First-principles data

ReSTe (space group F-43m) was studied in rev-vdW-DF2, where its calculated gap between filled and empty levels equals 0.034 eV.
Within LDA, ZrTeS₂ (space group Pm) is found to have a density of states within about 0.4 eV of the Fermi level of 0.169 states/eV per atom and an energy of mixing from ZrS3 and ZrTe3 in the P21/m structure of 78.61 meV/atom.
Within HISS, the (100) face of Al₃PAs₂ (space group C2) (17.8 Å film) is found to have an ionization energy of 6.20 eV.
The (110) face of intermetallic MoPt₅Cu₄ (space group P4/mmm) (3.9 Å film) was studied in r²SCAN, where its mean distance to the nearest neighbour equals 2.581 Å, its distance between the film's outermost nuclei equals 2.114 Å and its shortest distance between two atoms equals 2.544 Å.
A Se_Br center (next to 1 Ca and 2 Pb) in a sheet of calcium lead bromide (Ca₂PbBr₆) (1 in 18) was studied in r²SCAN, where its electron affinity equals 6.49 eV.
Within HLE16, a Fe_Si center in Mg₂SiO₄ (space group P-3m1) (1 in 6) (remark: doubtful: the run may have ended in a false, metastable or unconverged electronic or spin state) is found to have a calculated gap between filled and empty levels of 0.000 eV.
Within LDA, Ca₂PF (space group Pmmn) is found to have a volume of 20.1 Å³ per atom.
Within PBEsol, a neutral Cuᵢ center in Ga₃Al₃P₄As₂ (space group P-4m2) (24-atom cell, from the pure elements) is found to have a formation energy of 1.68 eV.
A La_Sr center in SrNi₂Si₂N (space group I4/mmm) (1 in 5) was studied in HSE06, where its substitution energy equals -1.11 eV.
The (100) surface of Sr2As (space group I4/mmm) (9.5 Å film) was studied in BEEF-vdW, where its work function equals 2.60 eV.
Within HSE06, the (111) face of L12 MnPd₃ (space group Pm-3m) (6.7 Å film) is found to have a largest spin moment on one atom of 4.509 μB.
V₂CSn MAX phase (space group P6₃/mmc) was studied in PET-MAD-S 1.6 (machine-learned potential), where its volume equals 13.4 Å³ per atom.
BaNi3 (space group R-3m) was studied in SevenNet-l3i5 (machine-learned potential), where its bulk modulus equals 100 GPa.
Within HSE06, a neutral V_S center (site 2 of 6) in cadmium zinc sulfide (CdZn₅S₆) (space group Cm) (24-atom cell, from the pure elements) (remark: doubtful: it includes the strain energy of another functional's geometry) is found to have a formation energy of 3.27 eV.
Within MS-B86bl, the (001) surface of ScHf4N4 (space group I4/m) (9.0 Å film) is found to have a work function of 2.32 eV.
A Cs_Rb center in rubidium sodium magnesium phosphide (RbNaMg₂P₂) (space group P4mm) (1 in 8) was studied in r²SCAN, where its substitution energy equals 0.10 eV.